Simulation summary

formula & system & theory & result \\
\hline
isolated K⁰–Zn⁰ atom pair & lowest-lying state found, unrestricted orbitals & scalar-relativistic r²SCAN & mean-square total spin ⟨S²⟩ at a distance of 0.5 Å 3.75; mean-square total spin ⟨S²⟩ at a distance of 0.6 Å 0.77; mean-square total spin ⟨S²⟩ at a distance of 0.7 Å 0.76; mean-square total spin ⟨S²⟩ at a distance of 0.8 Å 0.76; mean-square total spin ⟨S²⟩ at a distance of 0.9 Å 0.76; mean-square total spin ⟨S²⟩ at a distance of 1 Å 0.76 \\
an isolated pair of neutral Ti and Fe atoms & lowest electronic state found, spin-unrestricted & scalar-relativistic r²SCAN & mean-square total spin ⟨S²⟩ at a distance of 0.2 Å 6.02; mean-square total spin ⟨S²⟩ at a distance of 0.25 Å 0.00; mean-square total spin ⟨S²⟩ at a distance of 0.3 Å 0.00; mean-square total spin ⟨S²⟩ at a distance of 0.35 Å 0.00; mean-square total spin ⟨S²⟩ at a distance of 0.4 Å 2.01; mean-square total spin ⟨S²⟩ at a distance of 0.45 Å 2.04 \\
isolated Sb⁰–Hg⁰ atom pair & lowest-lying state found, unrestricted orbitals & scalar-relativistic r²SCAN & mean-square total spin ⟨S²⟩ at a distance of 0.4 Å 0.77; mean-square total spin ⟨S²⟩ at a distance of 0.45 Å 0.76; mean-square total spin ⟨S²⟩ at a distance of 0.5 Å 0.76; mean-square total spin ⟨S²⟩ at a distance of 0.6 Å 3.76; mean-square total spin ⟨S²⟩ at a distance of 0.7 Å 0.76; mean-square total spin ⟨S²⟩ at a distance of 0.8 Å 0.75 \\
an isolated pair of neutral Kr and Os atoms & lowest electronic state found, spin-unrestricted & scalar-relativistic r²SCAN & mean-square total spin ⟨S²⟩ at a distance of 0.35 Å 2.05; mean-square total spin ⟨S²⟩ at a distance of 0.4 Å 0.00; mean-square total spin ⟨S²⟩ at a distance of 0.45 Å 0.00; mean-square total spin ⟨S²⟩ at a distance of 0.5 Å 0.00; mean-square total spin ⟨S²⟩ at a distance of 0.6 Å 0.00; mean-square total spin ⟨S²⟩ at a distance of 0.7 Å 0.00 \\
isolated Ca⁰–Br⁰ atom pair & lowest-lying state found, unrestricted orbitals & scalar-relativistic r²SCAN & mean-square total spin ⟨S²⟩ at a distance of 0.25 Å 0.75; mean-square total spin ⟨S²⟩ at a distance of 0.3 Å 0.75; mean-square total spin ⟨S²⟩ at a distance of 0.35 Å 0.75; mean-square total spin ⟨S²⟩ at a distance of 0.4 Å 0.75; mean-square total spin ⟨S²⟩ at a distance of 0.45 Å 0.76; mean-square total spin ⟨S²⟩ at a distance of 0.5 Å 0.75 \\
isolated Ne⁰–V⁰ atom pair & lowest-lying state found, unrestricted orbitals & scalar-relativistic r²SCAN & mean-square total spin ⟨S²⟩ at a distance of 1.5 Å 8.75; mean-square total spin ⟨S²⟩ at a distance of 1.6 Å 8.75; mean-square total spin ⟨S²⟩ at a distance of 1.8 Å 8.75; mean-square total spin ⟨S²⟩ at a distance of 2 Å 8.75; mean-square total spin ⟨S²⟩ at a distance of 2.2 Å 8.75; mean-square total spin ⟨S²⟩ at a distance of 2.4 Å 8.75 \\
an isolated pair of neutral Sc and Kr atoms & lowest electronic state found, spin-unrestricted & scalar-relativistic r²SCAN & mean-square total spin ⟨S²⟩ at a distance of 3.25 Å 1.25; mean-square total spin ⟨S²⟩ at a distance of 3.5 Å 1.23 \\
isolated Br⁰–Zr⁰ atom pair & lowest-lying state found, unrestricted orbitals & scalar-relativistic r²SCAN & mean-square total spin ⟨S²⟩ at a distance of 0.3 Å 0.75; mean-square total spin ⟨S²⟩ at a distance of 0.35 Å 0.75; mean-square total spin ⟨S²⟩ at a distance of 0.4 Å 0.75; mean-square total spin ⟨S²⟩ at a distance of 0.45 Å 3.75; mean-square total spin ⟨S²⟩ at a distance of 0.5 Å 0.75; mean-square total spin ⟨S²⟩ at a distance of 0.6 Å 0.75 \\
an isolated pair of neutral As and Cd atoms & lowest electronic state found, spin-unrestricted & scalar-relativistic r²SCAN & mean-square total spin ⟨S²⟩ at a distance of 0.3 Å 0.75; mean-square total spin ⟨S²⟩ at a distance of 0.35 Å 1.75; mean-square total spin ⟨S²⟩ at a distance of 0.4 Å 0.75; mean-square total spin ⟨S²⟩ at a distance of 0.45 Å 0.75; mean-square total spin ⟨S²⟩ at a distance of 0.5 Å 0.75; mean-square total spin ⟨S²⟩ at a distance of 0.6 Å 0.76 \\
isolated Y⁰–Ba⁰ atom pair & lowest-lying state found, unrestricted orbitals & scalar-relativistic r²SCAN & mean-square total spin ⟨S²⟩ at a distance of 1.4 Å 8.76; mean-square total spin ⟨S²⟩ at a distance of 1.5 Å 8.76; mean-square total spin ⟨S²⟩ at a distance of 1.6 Å 3.76; mean-square total spin ⟨S²⟩ at a distance of 1.8 Å 3.76; mean-square total spin ⟨S²⟩ at a distance of 2 Å 3.77; mean-square total spin ⟨S²⟩ at a distance of 2.2 Å 3.77 \\
isolated Mn⁰–Ge⁰ atom pair & lowest-lying state found, unrestricted orbitals & scalar-relativistic r²SCAN & mean-square total spin ⟨S²⟩ at a distance of 1.2 Å 3.79; mean-square total spin ⟨S²⟩ at a distance of 1.3 Å 3.80; mean-square total spin ⟨S²⟩ at a distance of 1.4 Å 8.81; mean-square total spin ⟨S²⟩ at a distance of 1.5 Å 3.97; mean-square total spin ⟨S²⟩ at a distance of 1.6 Å 4.09; mean-square total spin ⟨S²⟩ at a distance of 1.8 Å 4.52 \\
isolated He⁰–Sb⁰ atom pair & lowest-lying state found, unrestricted orbitals & scalar-relativistic r²SCAN & mean-square total spin ⟨S²⟩ at a distance of 2.4 Å 3.75; mean-square total spin ⟨S²⟩ at a distance of 2.6 Å 3.75; mean-square total spin ⟨S²⟩ at a distance of 2.8 Å 3.75; mean-square total spin ⟨S²⟩ at a distance of 3 Å 3.75; mean-square total spin ⟨S²⟩ at a distance of 3.25 Å 3.75 \\
isolated In⁰–Sb⁰ atom pair & lowest-lying state found, unrestricted orbitals & scalar-relativistic r²SCAN & mean-square total spin ⟨S²⟩ at a distance of 0.8 Å 2.01; mean-square total spin ⟨S²⟩ at a distance of 0.9 Å 0.59; mean-square total spin ⟨S²⟩ at a distance of 1 Å 0.00; mean-square total spin ⟨S²⟩ at a distance of 1.1 Å 0.00; mean-square total spin ⟨S²⟩ at a distance of 1.2 Å 0.00; mean-square total spin ⟨S²⟩ at a distance of 1.3 Å 0.00 \\
isolated Ne⁰–Al⁰ atom pair & lowest-lying state found, unrestricted orbitals & scalar-relativistic r²SCAN & mean-square total spin ⟨S²⟩ at a distance of 0.9 Å 0.77; mean-square total spin ⟨S²⟩ at a distance of 1 Å 0.77; mean-square total spin ⟨S²⟩ at a distance of 1.1 Å 0.77; mean-square total spin ⟨S²⟩ at a distance of 1.2 Å 0.77; mean-square total spin ⟨S²⟩ at a distance of 1.3 Å 0.77; mean-square total spin ⟨S²⟩ at a distance of 1.4 Å 0.77 \\
isolated S⁰–Ca⁰ atom pair & lowest-lying state found, unrestricted orbitals & scalar-relativistic r²SCAN & mean-square total spin ⟨S²⟩ at a distance of 1 Å 2.00; mean-square total spin ⟨S²⟩ at a distance of 1.1 Å 2.00; mean-square total spin ⟨S²⟩ at a distance of 1.2 Å 0.00; mean-square total spin ⟨S²⟩ at a distance of 1.3 Å 2.00; mean-square total spin ⟨S²⟩ at a distance of 1.4 Å 2.00; mean-square total spin ⟨S²⟩ at a distance of 1.5 Å 0.10 \\
an isolated pair of neutral Sc and Zn atoms & lowest electronic state found, spin-unrestricted & scalar-relativistic r²SCAN & mean-square total spin ⟨S²⟩ at a distance of 0.2 Å 3.76; mean-square total spin ⟨S²⟩ at a distance of 0.25 Å 3.76; mean-square total spin ⟨S²⟩ at a distance of 0.3 Å 3.76; mean-square total spin ⟨S²⟩ at a distance of 0.35 Å 0.76; mean-square total spin ⟨S²⟩ at a distance of 0.4 Å 0.76; mean-square total spin ⟨S²⟩ at a distance of 0.45 Å 3.77 \\
an isolated pair of neutral Hf and Re atoms & lowest electronic state found, spin-unrestricted & scalar-relativistic r²SCAN & mean-square total spin ⟨S²⟩ at a distance of 0.45 Å 1.77; mean-square total spin ⟨S²⟩ at a distance of 0.5 Å 1.76; mean-square total spin ⟨S²⟩ at a distance of 0.6 Å 0.75; mean-square total spin ⟨S²⟩ at a distance of 0.7 Å 0.75; mean-square total spin ⟨S²⟩ at a distance of 0.8 Å 0.75; mean-square total spin ⟨S²⟩ at a distance of 0.9 Å 0.75 \\
isolated Si⁰–V⁰ atom pair & lowest-lying state found, unrestricted orbitals & scalar-relativistic r²SCAN & mean-square total spin ⟨S²⟩ at a distance of 1 Å 3.77; mean-square total spin ⟨S²⟩ at a distance of 1.1 Å 3.77; mean-square total spin ⟨S²⟩ at a distance of 1.2 Å 3.77; mean-square total spin ⟨S²⟩ at a distance of 1.3 Å 3.78; mean-square total spin ⟨S²⟩ at a distance of 1.4 Å 3.78; mean-square total spin ⟨S²⟩ at a distance of 1.5 Å 3.79 \\
an isolated pair of neutral Be and Ca atoms & lowest electronic state found, spin-unrestricted & scalar-relativistic r²SCAN & mean-square total spin ⟨S²⟩ at a distance of 0.07 Å 12; mean-square total spin ⟨S²⟩ at a distance of 0.1 Å 6.00; mean-square total spin ⟨S²⟩ at a distance of 0.125 Å 6.00; mean-square total spin ⟨S²⟩ at a distance of 0.15 Å 2.01; mean-square total spin ⟨S²⟩ at a distance of 0.2 Å 2.00; mean-square total spin ⟨S²⟩ at a distance of 0.25 Å 2.00 \\
isolated Si⁰–W⁰ atom pair & lowest-lying state found, unrestricted orbitals & scalar-relativistic r²SCAN & mean-square total spin ⟨S²⟩ at a distance of 0.6 Å 0.00; mean-square total spin ⟨S²⟩ at a distance of 0.7 Å 0.00; mean-square total spin ⟨S²⟩ at a distance of 0.8 Å 0.00; mean-square total spin ⟨S²⟩ at a distance of 0.9 Å 0.00; mean-square total spin ⟨S²⟩ at a distance of 1 Å 2.01; mean-square total spin ⟨S²⟩ at a distance of 1.1 Å 2.01 \\
isolated Na⁰–Mg⁰ atom pair & lowest-lying state found, unrestricted orbitals & scalar-relativistic r²SCAN & mean-square total spin ⟨S²⟩ at a distance of 0.8 Å 0.77; mean-square total spin ⟨S²⟩ at a distance of 0.9 Å 0.77; mean-square total spin ⟨S²⟩ at a distance of 1 Å 0.77; mean-square total spin ⟨S²⟩ at a distance of 1.1 Å 0.77; mean-square total spin ⟨S²⟩ at a distance of 1.2 Å 0.77; mean-square total spin ⟨S²⟩ at a distance of 1.3 Å 0.77 \\
system of two uncharged H atoms in free space & lowest-lying state found, unrestricted orbitals & scalar-relativistic r²SCAN & mean-square total spin ⟨S²⟩ at a distance of 0.25 Å 0.00; mean-square total spin ⟨S²⟩ at a distance of 0.3 Å 0.00; mean-square total spin ⟨S²⟩ at a distance of 0.35 Å 0.00; mean-square total spin ⟨S²⟩ at a distance of 0.4 Å 0.00; mean-square total spin ⟨S²⟩ at a distance of 0.45 Å 0.00; mean-square total spin ⟨S²⟩ at a distance of 0.5 Å 0.00 \\
isolated Al⁰–Os⁰ atom pair & lowest-lying state found, unrestricted orbitals & scalar-relativistic r²SCAN & mean-square total spin ⟨S²⟩ at a distance of 1.2 Å 0.76; mean-square total spin ⟨S²⟩ at a distance of 1.3 Å 0.76; mean-square total spin ⟨S²⟩ at a distance of 1.4 Å 1.25; mean-square total spin ⟨S²⟩ at a distance of 1.5 Å 1.21; mean-square total spin ⟨S²⟩ at a distance of 1.6 Å 3.78; mean-square total spin ⟨S²⟩ at a distance of 1.8 Å 3.83 \\
an isolated pair of neutral Sr and Pd atoms & lowest electronic state found, spin-unrestricted & scalar-relativistic r²SCAN & mean-square total spin ⟨S²⟩ at a distance of 1.3 Å 0.00; mean-square total spin ⟨S²⟩ at a distance of 1.4 Å 0.00; mean-square total spin ⟨S²⟩ at a distance of 1.5 Å 0.00; mean-square total spin ⟨S²⟩ at a distance of 1.6 Å 0.00; mean-square total spin ⟨S²⟩ at a distance of 1.8 Å 0.00; mean-square total spin ⟨S²⟩ at a distance of 2 Å 0.00 \\
isolated Na⁰–Cs⁰ atom pair & lowest-lying state found, unrestricted orbitals & scalar-relativistic r²SCAN & mean-square total spin ⟨S²⟩ at a distance of 3.25 Å 0.00 \\
isolated V⁰–Te⁰ atom pair & lowest-lying state found, unrestricted orbitals & scalar-relativistic r²SCAN & mean-square total spin ⟨S²⟩ at a distance of 2.2 Å 3.99 \\
isolated Si⁰–Cl⁰ atom pair & lowest-lying state found, unrestricted orbitals & scalar-relativistic r²SCAN & mean-square total spin ⟨S²⟩ at a distance of 1.5 Å 0.76; mean-square total spin ⟨S²⟩ at a distance of 1.6 Å 0.76; mean-square total spin ⟨S²⟩ at a distance of 1.8 Å 0.76 \\
isolated Ru⁰–Pb⁰ atom pair & lowest-lying state found, unrestricted orbitals & scalar-relativistic r²SCAN & mean-square total spin ⟨S²⟩ at a distance of 1.5 Å 0.00; mean-square total spin ⟨S²⟩ at a distance of 1.6 Å 0.33; mean-square total spin ⟨S²⟩ at a distance of 1.8 Å 2.04; mean-square total spin ⟨S²⟩ at a distance of 2 Å 2.05; mean-square total spin ⟨S²⟩ at a distance of 2.2 Å 2.15; mean-square total spin ⟨S²⟩ at a distance of 2.4 Å 2.40 \\
isolated B⁰–Cs⁰ atom pair & lowest-lying state found, unrestricted orbitals & scalar-relativistic r²SCAN & mean-square total spin ⟨S²⟩ at a distance of 0.6 Å 2.02; mean-square total spin ⟨S²⟩ at a distance of 0.7 Å 0.00; mean-square total spin ⟨S²⟩ at a distance of 0.8 Å 2.01; mean-square total spin ⟨S²⟩ at a distance of 0.9 Å 2.01; mean-square total spin ⟨S²⟩ at a distance of 1 Å 2.02; mean-square total spin ⟨S²⟩ at a distance of 1.1 Å 2.02 \\
isolated Si⁰–Pd⁰ atom pair & lowest-lying state found, unrestricted orbitals & scalar-relativistic r²SCAN & mean-square total spin ⟨S²⟩ at a distance of 0.5 Å 2.01; mean-square total spin ⟨S²⟩ at a distance of 0.6 Å 0.00; mean-square total spin ⟨S²⟩ at a distance of 0.7 Å 2.01; mean-square total spin ⟨S²⟩ at a distance of 0.8 Å 2.03; mean-square total spin ⟨S²⟩ at a distance of 0.9 Å 2.14; mean-square total spin ⟨S²⟩ at a distance of 1 Å 2.02 \\
isolated C⁰–Kr⁰ atom pair & lowest-lying state found, unrestricted orbitals & scalar-relativistic r²SCAN & mean-square total spin ⟨S²⟩ at a distance of 0.4 Å 6.00; mean-square total spin ⟨S²⟩ at a distance of 0.45 Å 2.00; mean-square total spin ⟨S²⟩ at a distance of 0.5 Å 2.00; mean-square total spin ⟨S²⟩ at a distance of 0.6 Å 2.01; mean-square total spin ⟨S²⟩ at a distance of 0.7 Å 2.01; mean-square total spin ⟨S²⟩ at a distance of 0.8 Å 2.01 \\
an isolated pair of neutral Be and Cr atoms & lowest electronic state found, spin-unrestricted & scalar-relativistic r²SCAN & mean-square total spin ⟨S²⟩ at a distance of 2.2 Å 12.04 \\